formula & symmetry & method & computed direct band gap [eV] \\
\hline
Ir1 P1 Sb1 & P2₁/c & r2SCAN+SOC & 1.070 \\